Computed values

PBEsol on HSE06 geometries run on 4H-SiC, fluorine–vacancy defect pair (F_i–V_Si), 4H polytype, charge 0, spin 3/2, on the hexagonal site of Si, about Cs symmetry, nucleus: C with 4 Si at 1.87 to 1.89 Å, 2.87 Å from the atom with the most spin, mean of 3 alike (remark: a state with opposed spins is lower; not HSE06's ground state) finished: isotropic ¹³C hyperfine coupling constant = 5.59 MHz, dipolar part of the ¹³C hyperfine interaction, (A∥ − A_iso)/2 = 1.47 MHz, N↑ − N↓ in the atom's Voronoi cell = 0.041 electrons